First-principles data

| compound | space group | system | theory | result |
|---|---|---|---|---|
| ScInN2 | R-3m | neutral N vacancy (next to 3 In and 3 Sc), 32-atom cell | r2SCAN | mean outward relaxation of the nearest neighbours around the defect 0.036 Å; largest displacement of a host atom 0.086 Å |
| S1 Se1 Zr1 | Imma | Te on the Se site, 1 in 8 | MACE-MPA-0 (machine-learned potential) | energy of substitution 0.72 eV |
| (11-20) Nb2AlC MAX phase surface | P6_3/mmc | 4.6 Å film | PBEsol | DOS within ~0.2 eV of EF 0.494 states/eV per atom |
| InAlZnO4 | R3m | (11-20) surface, 4.9 Å film | PBE | calculated Eg^dir 1.299 eV |
| (11-20) Cd1 Ge1 N2 surface | P3m1 | 4.9 Å film | PBEsol | ionization potential 5.34 eV |
| Pb1 Si1 Sn2 | Pmm2 | - | PBEsol | DOS within ~0.4 eV of EF 0.178 states/eV per atom |
| ZnSnO3 | C2/m | (100) surface, 18.9 Å film | PBE | surface energy per unit area 0.60 J/m2 |
| PtPdSi | I-4m2 | (100) surface, 12.1 Å film | PBEsol | electron work function 5.07 eV |